Calculated properties

| formula | space group | functional | result |
|---|---|---|---|
| MgLa2MoO6 | R-3 | r²SCAN | atomic volume 12.5 Å³ per atom |
| Na2ScInCl6 | R3 | HSEsol | calculated VBM–CBM gap 3.63 eV |
| B2 ErZn | Pm-3m | r²SCAN | net spin moment 1.44 μB/atom |
| CsRbBr2F4 | R-3m | r²SCAN | conduction-band effective mass 1.65 mₑ |